Calculated properties

optB88-vdW//rev-vdW-DF2 predicts that the reaction Rh(C2H4)2(acac)(g) + 3/4 chd(g) → Rh(s) + 5/4 C6H6(g) + 2 C2H4(g) + 2 CO(g) + 11/4 H2(g) (acac: acetylacetonate, chd: 1,3-cyclohexadiene) (remark: this method missed its lab check, putting depositions too far uphill) has a ΔE_elec of reaction of 3.02 eV, a Gibbs reaction energy at 200 °C, all gases at 1 bar each of -1.94 eV, a Gibbs reaction energy at 300 °C, all gases at 1 bar each of -2.81 eV and a Gibbs reaction energy at 400 °C, all gases at 1 bar each of -3.67 eV. rev-vdW-DF2 predicts that the reaction PtSi(s) + Pt(MeCp)(CH3)3(g) → Pt2Si(s) + 5 C(s) + 4 CH4(g) (remark: this method missed its lab check, putting depositions too far uphill) has a ΔE_elec of reaction of -5.59 eV, a Gibbs reaction energy at 200 °C, all gases at 1 bar each of -7.23 eV, a Gibbs reaction energy at 300 °C, all gases at 1 bar each of -7.54 eV and a Gibbs reaction energy at 400 °C, all gases at 1 bar each of -7.83 eV. optB88-vdW//rev-vdW-DF2 predicts that the reaction Ru(CO)4(g) + 6 Al(CH3)3(g) → RuAl6(s) + 4 CO(g) + 18 CH3(g) (remark: this method missed its lab check, putting depositions too far uphill) has a ΔE_elec of reaction of 32.09 eV, a Gibbs reaction energy at 200 °C, all gases at 1 bar each of 21.06 eV, a Gibbs reaction energy at 300 °C, all gases at 1 bar each of 19.11 eV and a Gibbs reaction energy at 400 °C, all gases at 1 bar each of 17.18 eV. r2SCAN+rVV10//rev-vdW-DF2 predicts that the reaction Ni(CH2CHCH2)Cp(g) + 13/5 Al(C2H5)3(g) → NiAl(s) + 8/5 Al(C2H5)2Cp(g) + 23/5 C2H4(g) + 33/10 H2(g) (remark: this method missed its lab check, putting depositions too far uphill) has a ΔE_elec of reaction of 2.57 eV, a Gibbs reaction energy at 200 °C, all gases at 1 bar each of -1.70 eV, a Gibbs reaction energy at 300 °C, all gases at 1 bar each of -2.43 eV and a Gibbs reaction energy at 400 °C, all gases at 1 bar each of -3.15 eV. optB88-vdW//rev-vdW-DF2 gives the reaction TaF5(g) + 5/3 NH3(g) → TaN(s) + 1/3 N2(g) + 5 HF(g) (remark: this method missed its lab check, putting depositions too far uphill) a ΔE_elec of reaction of 4.35 eV, a Gibbs reaction energy at 200 °C, all gases at 1 bar each of 2.65 eV, a Gibbs reaction energy at 300 °C, all gases at 1 bar each of 2.33 eV and a Gibbs reaction energy at 400 °C, all gases at 1 bar each of 2.01 eV. rev-vdW-DF2 predicts that the reaction 3 NiSi(s) + Si3H8(g) → 3 NiSi2(s) + 4 H2(g) (remark: not checked against measurements) has a ΔE_elec of reaction of -0.84 eV, a Gibbs reaction energy at 200 °C, all gases at 1 bar each of -2.31 eV, a Gibbs reaction energy at 300 °C, all gases at 1 bar each of -2.58 eV and a Gibbs reaction energy at 400 °C, all gases at 1 bar each of -2.85 eV. rev-vdW-DF2 gives the reaction Ir(C2H4)2Cp(g) + 5/2 CH3CH(CH3)OH(g) → Ir(s) + 5/2 CH3C(CH3)O(g) + 9/2 C2H4(g) (remark: this method missed its lab check, putting depositions too far uphill) a ΔE_elec of reaction of 1.64 eV, a Gibbs reaction energy at 200 °C, all gases at 1 bar each of -1.68 eV, a Gibbs reaction energy at 300 °C, all gases at 1 bar each of -2.29 eV and a Gibbs reaction energy at 400 °C, all gases at 1 bar each of -2.90 eV. rev-vdW-DF2 gives the reaction Ru(acac)2(CO)2(g) → Ru(s) + 11/2 C(s) + 3 CO2(g) + 7/2 CH4(g) (acac: acetylacetonate) (remark: this method missed its lab check, putting depositions too far uphill) a ΔE_elec of reaction of -3.04 eV, a Gibbs reaction energy at 200 °C, all gases at 1 bar each of -6.67 eV, a Gibbs reaction energy at 300 °C, all gases at 1 bar each of -7.35 eV and a Gibbs reaction energy at 400 °C, all gases at 1 bar each of -8.02 eV. r2SCAN+rVV10//rev-vdW-DF2 gives the reaction Ta((CH3)3CN)(N(CH3)2)3(g) + 3 Al(CH3)3(g) → Al3Ta(s) + CH3C(CH2)CH3(g) + 3 CH3NCH2(g) + 5/4 C2H4(g) + HCN(g) + 3/2 H2(g) + 11/2 CH4(g) (remark: this method missed its lab check, putting depositions too far uphill) a ΔE_elec of reaction of 4.15 eV, a Gibbs reaction energy at 200 °C, all gases at 1 bar each of -1.73 eV, a Gibbs reaction energy at 300 °C, all gases at 1 bar each of -2.82 eV and a Gibbs reaction energy at 400 °C, all gases at 1 bar each of -3.90 eV. rev-vdW-DF2 gives the reaction RuCp2(g) + Al(CH3)3(g) + 1.265 H2(g) → RuAl(s) + 37/17 CpH(g) + 36/17 CH4(g) (remark: this method missed its lab check, putting depositions too far uphill) a ΔE_elec of reaction of -2.18 eV, a Gibbs reaction energy at 200 °C, all gases at 1 bar each of -2.56 eV, a Gibbs reaction energy at 300 °C, all gases at 1 bar each of -2.67 eV and a Gibbs reaction energy at 400 °C, all gases at 1 bar each of -2.78 eV. rev-vdW-DF2 gives the reaction 4 Al(CH3)3(g) + 1/2 [ScI3]2(g) → Al3Sc(s) + AlI3(g) + 6 C2H6(g) (remark: this method missed its lab check, putting depositions too far uphill) a ΔE_elec of reaction of -3.43 eV, a Gibbs reaction energy at 200 °C, all gases at 1 bar each of -3.11 eV, a Gibbs reaction energy at 300 °C, all gases at 1 bar each of -3.13 eV and a Gibbs reaction energy at 400 °C, all gases at 1 bar each of -3.12 eV. rev-vdW-DF2 gives the reaction 2 Ni(PF3)4(g) + 1/2 Si2Cl6(g) + 3/2 H2(g) → Ni2Si(s) + 8 PF3(g) + 3 HCl(g) (remark: this method missed its lab check, putting depositions too far uphill) a ΔE_elec of reaction of 4.37 eV, a Gibbs reaction energy at 200 °C, all gases at 1 bar each of -1.39 eV, a Gibbs reaction energy at 300 °C, all gases at 1 bar each of -2.48 eV and a Gibbs reaction energy at 400 °C, all gases at 1 bar each of -3.55 eV. rev-vdW-DF2 predicts that the reaction Mo((CH3)3CN)2(N(CH3)2)2(g) + 14 N2H4(g) → Mo(s) + HN(CH3)2(g) + CH3NCH2(g) + 8 HCN(g) + 22 NH3(g) (remark: this method missed its lab check, putting depositions too far uphill) has a ΔE_elec of reaction of -6.39 eV, a Gibbs reaction energy at 200 °C, all gases at 1 bar each of -20.39 eV, a Gibbs reaction energy at 300 °C, all gases at 1 bar each of -22.97 eV and a Gibbs reaction energy at 400 °C, all gases at 1 bar each of -25.56 eV. optB88-vdW//rev-vdW-DF2 gives the reaction 27 Mo(s) + MoH2(EtCp)2(g) → 14 Mo2C(s) + 10 H2(g) (remark: this method missed its lab check, putting depositions too far uphill) a ΔE_elec of reaction of -6.74 eV, a Gibbs reaction energy at 200 °C, all gases at 1 bar each of -14.11 eV, a Gibbs reaction energy at 300 °C, all gases at 1 bar each of -15.15 eV and a Gibbs reaction energy at 400 °C, all gases at 1 bar each of -16.23 eV. optB88-vdW//rev-vdW-DF2 predicts that the reaction TiCpCl3(g) + 4 Al(CH3)3(g) → Al3Ti(s) + AlCl3(g) + 17/5 CpH(g) + 103/10 H2(g) (remark: this method missed its lab check, putting depositions too far uphill) has a ΔE_elec of reaction of 7.22 eV, a Gibbs reaction energy at 200 °C, all gases at 1 bar each of 1.50 eV, a Gibbs reaction energy at 300 °C, all gases at 1 bar each of 0.64 eV and a Gibbs reaction energy at 400 °C, all gases at 1 bar each of -0.22 eV. RPBE//rev-vdW-DF2 predicts that the reaction Ru(tmm)(CO)3(g) + 3 H2(g) → Ru(s) + C2H4(g) + 3 CO(g) + 2 CH4(g) (tmm: trimethylenemethane) (remark: this method missed its lab check, putting depositions too far uphill) has a ΔE_elec of reaction of -0.22 eV, a Gibbs reaction energy at 200 °C, all gases at 1 bar each of -1.66 eV, a Gibbs reaction energy at 300 °C, all gases at 1 bar each of -2.01 eV and a Gibbs reaction energy at 400 °C, all gases at 1 bar each of -2.35 eV. r2SCAN+rVV10//rev-vdW-DF2 predicts that the reaction 3 Mo(C6H6)2(g) + SiH3CH3(g) → Mo3Si(s) + 37/6 C6H6(g) + 5/2 H2(g) (remark: this method missed its lab check, putting depositions too far uphill) has a ΔE_elec of reaction of -5.04 eV, a Gibbs reaction energy at 200 °C, all gases at 1 bar each of -8.31 eV, a Gibbs reaction energy at 300 °C, all gases at 1 bar each of -8.95 eV and a Gibbs reaction energy at 400 °C, all gases at 1 bar each of -9.59 eV. rev-vdW-DF2 gives the reaction Al(CH3CH(CH2)CH3)3(g) + IrH(PF3)4(g) → IrAl(s) + 3 CH3C(CH2)CH3(g) + 4 PF3(g) + 2 H2(g) (remark: this method missed its lab check, putting depositions too far uphill) a ΔE_elec of reaction of 2.22 eV, a Gibbs reaction energy at 200 °C, all gases at 1 bar each of -3.50 eV, a Gibbs reaction energy at 300 °C, all gases at 1 bar each of -4.54 eV and a Gibbs reaction energy at 400 °C, all gases at 1 bar each of -5.58 eV. optB88-vdW//rev-vdW-DF2 predicts that the reaction 2 Ru(dmbd)(CO)3(g) + 3 SiH2I2(g) → Ru2Si3(s) + 6 C2H2(g) + 6 CO(g) + 7 H2(g) + 3 I2(g) (dmbd: 2,3-dimethylbutadiene) (remark: this method missed its lab check, putting depositions too far uphill) has a ΔE_elec of reaction of 21.49 eV, a Gibbs reaction energy at 200 °C, all gases at 1 bar each of 8.55 eV, a Gibbs reaction energy at 300 °C, all gases at 1 bar each of 6.24 eV and a Gibbs reaction energy at 400 °C, all gases at 1 bar each of 3.92 eV. rev-vdW-DF2 gives the reaction NbBr5(g) + 13/2 SiH3Cl(g) → NbSi2(s) + 5/4 SiBr4(g) + 13/4 SiH2Cl2(g) + 13/2 H2(g) (remark: this method missed its lab check, putting depositions too far uphill) a ΔE_elec of reaction of -2.38 eV, a Gibbs reaction energy at 200 °C, all gases at 1 bar each of -4.03 eV, a Gibbs reaction energy at 300 °C, all gases at 1 bar each of -4.33 eV and a Gibbs reaction energy at 400 °C, all gases at 1 bar each of -4.64 eV. r2SCAN+rVV10//rev-vdW-DF2 gives the reaction 5 Al(C2H5)3(g) + TiBr4(g) → TiAl(s) + 4 Al(C2H5)2Br(g) + 7/2 C2H4(g) + 7/2 C2H6(g) (remark: this method missed its lab check, putting depositions too far uphill) a ΔE_elec of reaction of -0.18 eV, a Gibbs reaction energy at 200 °C, all gases at 1 bar each of -3.29 eV, a Gibbs reaction energy at 300 °C, all gases at 1 bar each of -3.91 eV and a Gibbs reaction energy at 400 °C, all gases at 1 bar each of -4.51 eV. optB88-vdW//rev-vdW-DF2 predicts that the reaction Ti(CH3CH(CH3)O)4(g) + 2 Al(N(CH3)2)3(g) → TiAl2(s) + 4 CH3CHCH2(g) + 2 CH3NCH2(g) + 4 HCN(g) + 4 CO(g) + 13 H2(g) (remark: this method missed its lab check, putting depositions too far uphill) has a ΔE_elec of reaction of 25.84 eV, a Gibbs reaction energy at 200 °C, all gases at 1 bar each of 5.74 eV, a Gibbs reaction energy at 300 °C, all gases at 1 bar each of 2.32 eV and a Gibbs reaction energy at 400 °C, all gases at 1 bar each of -1.12 eV. optB88-vdW//rev-vdW-DF2 gives the reaction WOCl4(g) + 4 SiH3N(CH3)2(g) → WSi2(s) + 3 CH3NCH2(g) + 2 SiCl2(g) + HCN(g) + CO(g) + 10 H2(g) (remark: this method missed its lab check, putting depositions too far uphill) a ΔE_elec of reaction of 8.85 eV, a Gibbs reaction energy at 200 °C, all gases at 1 bar each of -0.01 eV, a Gibbs reaction energy at 300 °C, all gases at 1 bar each of -1.55 eV and a Gibbs reaction energy at 400 °C, all gases at 1 bar each of -3.09 eV. rev-vdW-DF2 predicts that the reaction 4 RuAl(s) + RuH2(PF3)4(g) → 4 AlF3(s) + Ru2P(s) + 3 RuP(s) + H2(g) (remark: this method missed its lab check, putting depositions too far uphill) has a ΔE_elec of reaction of -18.77 eV, a Gibbs reaction energy at 200 °C, all gases at 1 bar each of -17.80 eV, a Gibbs reaction energy at 300 °C, all gases at 1 bar each of -17.60 eV and a Gibbs reaction energy at 400 °C, all gases at 1 bar each of -17.39 eV. optB88-vdW//rev-vdW-DF2 predicts that the reaction Ta((CH3)3CN)(N(CH3)2)3(g) + 2 SiCl4(g) + 1/2 H2(g) → TaSi2(s) + CH3C(CH2)CH3(g) + 2 CH3NCH2(g) + 2 HCN(g) + 8 HCl(g) (remark: this method missed its lab check, putting depositions too far uphill) has a ΔE_elec of reaction of 13.32 eV, a Gibbs reaction energy at 200 °C, all gases at 1 bar each of 5.48 eV, a Gibbs reaction energy at 300 °C, all gases at 1 bar each of 4.07 eV and a Gibbs reaction energy at 400 °C, all gases at 1 bar each of 2.65 eV. optB88-vdW//rev-vdW-DF2 gives the reaction Ru(acac)3(g) + SiH3CH3(g) → RuSi(s) + 2 CH2CCCCH2(g) + 6 CO(g) + 19/2 H2(g) (acac: acetylacetonate) (remark: this method missed its lab check, putting depositions too far uphill) a ΔE_elec of reaction of 16.03 eV, a Gibbs reaction energy at 200 °C, all gases at 1 bar each of 3.10 eV, a Gibbs reaction energy at 300 °C, all gases at 1 bar each of 0.89 eV and a Gibbs reaction energy at 400 °C, all gases at 1 bar each of -1.32 eV. rev-vdW-DF2 predicts that the reaction 4 Al(C2H5)3(g) + TiCl4(g) → Ti(s) + 4 Al(C2H5)2Cl(g) + 4 C2H4(g) + 2 H2(g) (remark: this method missed its lab check, putting depositions too far uphill) has a ΔE_elec of reaction of 3.51 eV, a Gibbs reaction energy at 200 °C, all gases at 1 bar each of -0.30 eV, a Gibbs reaction energy at 300 °C, all gases at 1 bar each of -0.99 eV and a Gibbs reaction energy at 400 °C, all gases at 1 bar each of -1.66 eV. r2SCAN+rVV10//rev-vdW-DF2 gives the reaction Ni(PF3)4(g) + 2/3 Si3H8(g) → NiSi2(s) + 4 PF3(g) + 8/3 H2(g) (remark: this method missed its lab check, putting depositions too far uphill) a ΔE_elec of reaction of 1.09 eV, a Gibbs reaction energy at 200 °C, all gases at 1 bar each of -2.39 eV, a Gibbs reaction energy at 300 °C, all gases at 1 bar each of -3.03 eV and a Gibbs reaction energy at 400 °C, all gases at 1 bar each of -3.67 eV. r2SCAN+rVV10//rev-vdW-DF2 gives the reaction Al(CH3CH(CH2)CH3)3(g) + RhH(PF3)4(g) → RhAl(s) + 3 CH3C(CH2)CH3(g) + 4 PF3(g) + 2 H2(g) (remark: this method missed its lab check, putting depositions too far uphill) a ΔE_elec of reaction of 2.81 eV, a Gibbs reaction energy at 200 °C, all gases at 1 bar each of -2.85 eV, a Gibbs reaction energy at 300 °C, all gases at 1 bar each of -3.88 eV and a Gibbs reaction energy at 400 °C, all gases at 1 bar each of -4.91 eV. rev-vdW-DF2 predicts that the reaction 2 Al(C2H5)3(g) + 1/2 [Cu(Me-amd)]2(g) → CuAl2(s) + CH3CHNCH3(g) + 6 C2H4(g) + HCN(g) + 7/2 H2(g) (Me-amd: N,N'-dimethylacetamidinate) (remark: this method missed its lab check, putting depositions too far uphill) has a ΔE_elec of reaction of 6.24 eV, a Gibbs reaction energy at 200 °C, all gases at 1 bar each of -0.60 eV, a Gibbs reaction energy at 300 °C, all gases at 1 bar each of -1.80 eV and a Gibbs reaction energy at 400 °C, all gases at 1 bar each of -2.99 eV. r2SCAN+rVV10//rev-vdW-DF2 gives the reaction 11/3 TiSi2(s) + Ti(N(CH3)2)4(g) → 22/3 SiC(s) + 2/3 TiC(s) + 4 TiN(s) + 12 H2(g) (remark: this method missed its lab check, putting depositions too far uphill) a ΔE_elec of reaction of -9.59 eV, a Gibbs reaction energy at 200 °C, all gases at 1 bar each of -17.41 eV, a Gibbs reaction energy at 300 °C, all gases at 1 bar each of -18.49 eV and a Gibbs reaction energy at 400 °C, all gases at 1 bar each of -19.60 eV. RPBE//rev-vdW-DF2 gives the reaction 27/4 RhSi(s) + [RhCl3]2(g) → 7/4 Rh5Si3(s) + 3/2 SiCl4(g) (remark: this method missed its lab check, putting depositions too far uphill) a ΔE_elec of reaction of -6.87 eV, a Gibbs reaction energy at 200 °C, all gases at 1 bar each of -7.11 eV, a Gibbs reaction energy at 300 °C, all gases at 1 bar each of -7.16 eV and a Gibbs reaction energy at 400 °C, all gases at 1 bar each of -7.20 eV.